formula	symmetry	case	theory	remark	result
trigonal Pb3S2Se	#164	-	PBEsol	-	average volume per atom 26.6 Å3/atom
CsCl-type RuSc	-	-	PBEsol	-	K_0 158 GPa
monoclinic W3NbS4Te4	#6	-	r2SCAN+D3(BJ)	-	average volume per atom 22.5 Å3/atom
GeSc2SeTe3	-	2D form	rev-vdW-DF2	doubtful	CBM depth below vacuum 4.86 eV
Re4SSeTe6	P3m1	-	LDA	doubtful: it includes the strain energy of another functional's geometry	ΔE_f 0.11 eV/atom
orthorhombic InGa3As3Sb	#38	-	MACE-MPA-0 (machine-learned potential)	-	ΔE_f -0.26 eV/atom
InGa2AlO6	R3	-1.5% biaxial strain in the (0001) plane, other dimensions held	WC	doubtful	direction-averaged hole mass m_h (harmonic mean) 1.440 m0
tetragonal Ba3TiO5	#140	+1% biaxial strain in the (110) plane, other dimensions held	PBE	-	E_strained − E_unstrained 1.513 meV per atom; average in-plane normal stress (+ tensile, − compressive) 1.527 GPa